| crystal | symmetry | theory | remark | result |
|---|---|---|---|---|
| PbF2 | P42/mnm | LDA | doubtful: it includes the strain energy of another functional's geometry | energy relative to the fluorite structure 143.8 meV/atom |
| Ba4GeAs | P4/mmm | PET-MAD-S 1.6 (machine-learned potential) | - | highest zone-centre vibration of the computed cell 125.5 cm⁻¹ |